Computed values

Cr3Fe3Ga2 (space group No. 38), at the lattice parameters of Cr3Fe3Sn2 / PBEsol / mean distance to the nearest neighbour: 2.465 Å / mean distance from the Ga site to its 12 nearest neighbours: 2.721 Å
CdZnSn2O6 (space group R3), +3.6% shear strain between [0001] and [11-20] / PBE / mean distance to the nearest neighbour: 2.082 Å / shortest distance from Cd to its first shell of neighbours: 2.215 Å / longest distance from Cd to its first shell of neighbours: 2.593 Å
TaNbAs2P2 (space group Cm), +3% uniaxial strain along [001], other dimensions held / PBEsol / mean distance to the nearest neighbour: 2.537 Å / shortest distance from Nb to its first shell of neighbours: 2.601 Å / longest distance from Nb to its first shell of neighbours: 3.306 Å
Sn2HfRuO6 (space group No. 123), at the lattice parameters of Sn2HfZrO6 / PBEsol / mean distance to the nearest neighbour: 2.195 Å / mean distance from the Ru site to its 6 nearest neighbours: 2.036 Å
RuCo3Si8 (space group Cmmm), -2.25% biaxial strain in the (001) plane, other dimensions held / PBEsol / mean distance to the nearest neighbour: 2.270 Å / shortest distance from Ru to its first shell of neighbours: 2.372 Å / longest distance from Ru to its first shell of neighbours: 2.385 Å
WTiGe2 (space group Pmm2), -2.25% uniaxial strain along [001], other dimensions held / r2SCAN / mean distance to the nearest neighbour: 2.643 Å / shortest distance from W to its first shell of neighbours: 2.636 Å / longest distance from W to its first shell of neighbours: 3.128 Å
HfTaSSe3 (space group No. 156), at the lattice parameters of HfVSSe3 / PBE+D3(BJ) / mean distance to the nearest neighbour: 2.589 Å / mean distance from the Ta site to its 6 nearest neighbours: 2.603 Å
lead-tin yellow type I (Pb2SnO4) (space group No. 135), ε_biax = +2.4% in the (100) plane, all other strains zero / PBE / mean distance to the nearest neighbour: 2.155 Å / shortest distance from Sn to its first shell of neighbours: 2.088 Å / longest distance from Sn to its first shell of neighbours: 2.161 Å
MoTe2, sheet, +1.5% biaxial strain in its plane / PBE / mean distance to the nearest neighbour: 2.755 Å / height between the outermost atoms: 4.102 Å / shortest distance from Mo to its first shell of neighbours: 2.710 Å / longest distance from Mo to its first shell of neighbours: 2.928 Å
MnSnNAs (space group No. 156), at the lattice parameters of MnSnNSb / PBEsol / mean distance to the nearest neighbour: 2.088 Å / mean distance from the As site to its 3 nearest neighbours: 2.375 Å
Ba2HfS4 (space group No. 139), ε_biax = +1.5% in the (100) plane, all other strains zero / PBE / mean distance to the nearest neighbour: 2.708 Å / longest distance from Ba to its first shell of neighbours: 3.550 Å
Hg3AsSe4I (space group No. 186), +3.38% [1-100]/[11-20] shear strain / PBE+D3(BJ) / mean distance to the nearest neighbour: 2.594 Å / shortest distance from Se to its first shell of neighbours: 2.435 Å / longest distance from Se to its first shell of neighbours: 2.694 Å
RbCuMnS2 (space group No. 119), ε_biax = +1% in the (100) plane, all other strains zero / PBEsol / mean distance to the nearest neighbour: 2.574 Å / shortest distance from Cu to its first shell of neighbours: 2.358 Å / longest distance from Cu to its first shell of neighbours: 2.367 Å
Ta2W3VC6 (space group No. 8), ε_biax = -3% in the (010) plane, all other strains zero / r2SCAN / mean distance to the nearest neighbour: 2.152 Å / shortest distance from V to its first shell of neighbours: 2.118 Å / longest distance from V to its first shell of neighbours: 2.173 Å
GeBiSbTe4 (space group R3m), +1.6% biaxial strain in the (0001) plane, other dimensions held / rVV10 / mean distance to the nearest neighbour: 3.091 Å / shortest distance from Bi to its first shell of neighbours: 3.127 Å / longest distance from Bi to its first shell of neighbours: 3.413 Å
WSSe (space group No. 8), ε_biax = +1.6% in the (100) plane, all other strains zero / PBE+D3(BJ) / mean distance to the nearest neighbour: 2.460 Å / shortest distance from S to its first shell of neighbours: 2.410 Å / longest distance from S to its first shell of neighbours: 2.431 Å
RuNiGeSi (space group No. 99), at the lattice parameters of RuPtGeSi / PBE / mean distance to the nearest neighbour: 2.569 Å / mean distance from the Ni site to its 13 nearest neighbours: 2.798 Å
CdSe (space group No. 186), at the lattice parameters of CdS / PBEsol / mean distance to the nearest neighbour: 2.525 Å / mean distance from the Se site to its 4 nearest neighbours: 2.526 Å
GaB2As3 (space group No. 156), at the lattice parameters of AlB2As3 / r2SCAN / mean distance to the nearest neighbour: 2.136 Å / mean distance from the Ga site to its 4 nearest neighbours: 2.350 Å
trigonal GeSb4Te7, ε_biax = +1% in the (0001) plane, all other strains zero / rev-vdW-DF2 / mean distance to the nearest neighbour: 3.047 Å / shortest distance from Ge to its first shell of neighbours: 3.022 Å / longest distance from Ge to its first shell of neighbours: 3.022 Å
BaPtGe (space group P-6m2), on the lattice of BaPtSb / PBEsol / mean distance to the nearest neighbour: 2.935 Å / mean distance from the Ge site to its 3 nearest neighbours: 2.619 Å
ScTaB4 (space group No. 47), at the lattice parameters of ScVB4 / PBE / mean distance to the nearest neighbour: 1.976 Å / mean distance from the Ta site to its 12 nearest neighbours: 2.406 Å
W2MoGeSi5 (space group No. 8), ε_biax = +3% in the (100) plane, all other strains zero / r2SCAN / mean distance to the nearest neighbour: 2.604 Å / shortest distance from Mo to its first shell of neighbours: 2.590 Å / longest distance from Mo to its first shell of neighbours: 2.711 Å
ScInSe2Te, ultrathin sheet / PBEsol / mean distance to the nearest neighbour: 2.737 Å / height between the outermost atoms: 6.407 Å / lattice constant a: 3.984 Å / mean distance from the In site to its 6 nearest neighbours: 2.874 Å
Ga4As3Sb (space group Cm), on the lattice of Al4As3Sb / r2SCAN / mean distance to the nearest neighbour: 2.486 Å / mean distance from the Ga site to its 4 nearest neighbours: 2.514 Å
Ge4TiSnO8 (space group No. 10), at the lattice parameters of Ge4HfSnO8 / PBEsol / mean distance to the nearest neighbour: 1.996 Å / mean distance from the Ti site to its 6 nearest neighbours: 2.002 Å
TiN (space group Fm-3m), on the lattice of InN / r2SCAN / mean distance to the nearest neighbour: 2.331 Å / mean distance from the Ti site to its 6 nearest neighbours: 2.331 Å
HfWO5 (space group No. 107), at the lattice parameters of VWO5 / r2SCAN / mean distance to the nearest neighbour: 1.798 Å / mean distance from the Hf site to its 5 nearest neighbours: 1.901 Å
ZrGeSi2O8 (space group C2/m), +2.4% biaxial strain in the (001) plane, other dimensions held / r2SCAN / mean distance to the nearest neighbour: 1.854 Å / shortest distance from Ge to its first shell of neighbours: 1.909 Å / longest distance from Ge to its first shell of neighbours: 1.964 Å
HfTi3Si4 (space group P21/m), +3% biaxial strain in the (001) plane, other dimensions held / PBE / mean distance to the nearest neighbour: 2.554 Å / shortest distance from Si to its first shell of neighbours: 2.431 Å / longest distance from Si to its first shell of neighbours: 2.896 Å
Ba3Al3SiGe2 (space group No. 155), ε_biax = +4.5% in the (0001) plane, all other strains zero / PBE / mean distance to the nearest neighbour: 2.970 Å / shortest distance from Si to its first shell of neighbours: 2.594 Å / longest distance from Si to its first shell of neighbours: 2.594 Å
Ac2ZnSn (space group No. 225), ε_biax = +1% in the (001) plane, all other strains zero / r2SCAN / mean distance to the nearest neighbour: 3.502 Å / shortest distance from Sn to its first shell of neighbours: 3.502 Å / longest distance from Sn to its first shell of neighbours: 3.502 Å